DFT results

Compound, System, Functional, Remark, Mean energy of the majority-spin Mo d level in the conduction band above the valence band edge [eV], Lower edge of the majority-spin Mo d band in the conduction band relative to the VBM [eV], "Upper edge of the majority-spin Mo d band in the conduction band, above the VBM [eV]", "Occupancy of the Mo d level in the conduction band, majority spin [%]", Mo-projected weight of the spin-majority Mo d states in the conduction band [%]
cubic SrTiO3 (Pm-3m) with a 3.7% Mo fraction on the Ti sublattice (6.2×10²⁰ cm⁻³), "periodic array of neutral dopants, at the undoped r2SCAN lattice, site symmetry 4/mmm, no spin-orbit coupling", LAK on r²SCAN geometries, "not checked against measurements; another form is close in energy, and other methods may prefer it", 2.56, 2.34, 2.68, 0.0, 42
Zn2SnO4 (P4122) doped with 1.5×10^21 cm^-3 Mo on Sn sites (12.5% substitution), "periodic array of neutral dopants, at the undoped r2SCAN lattice, no spin-orbit coupling", DFT-r2SCAN, not checked against measurements, 2.73, 2.68, 2.77, 0.0, 75